Simulation summary

Task: estimate the r2SCAN result for Al2SrAs2O7 (space group No. 155).
Answer: ΔH_f -2.53 eV per atom

Q: What does r2SCAN give for Cd3RhLa (space group No. 62)?
A: The average volume per atom is 23.3 Å^3/atom.

Task: estimate the r2SCAN+U result for Cr2GeO6 (space group No. 136).
Answer: largest atomic magnetic moment 1.87 μB, J_s 0.55 T, abs(P(E_F)) 100 % and energy of the lowest non-ferromagnetic order relative to the ferromagnetic state 33 meV per magnetic atom

Q: What does r2SCAN give for V (space group No. 229)?
A: The density is 6.38 g/cm3, the decomposition energy (negative if stable) is 0 meV/atom, the cohesive energy E_c is 4.67 eV per atom and the total density of states (TDOS) at E_F is 1.67 per eV per atom.
In the lab, it shows a density of 6.1 g/cm³ (bcc) and a cohesive energy of 5.3 eV per atom (sublimation energy).

Q: What does r2SCAN+rVV10 give for RhCaBa2 (space group No. 71) (remark: the magnetic order is undecided)?
A: The largest atomic magnetic moment is 0.02 μB, the J_s is 0.02 T and the abs(P(E_F)) is 10 %.

Q: What does HSE06 give for Cs2Sb4O11 (space group C2/m)?
A: The theoretical direct gap E_g^dir is 3.91 eV, the density is 5.60 g/cm3 and the decomposition energy (negative if stable) is -48 meV/atom.

Q: What does r2SCAN give for the (10-11) face of C40 NbGe2?
A: The WF is 4.56 eV.

Task: estimate the r2SCAN+rVV10 result for In2Sr3Ge (space group No. 63).
Answer: density 4.72 g/cm3, decomposition energy (negative if stable) 26 meV/atom, cohesive energy E_c 3.15 eV per atom and total density of states (TDOS) at E_F 0.40 per eV per atom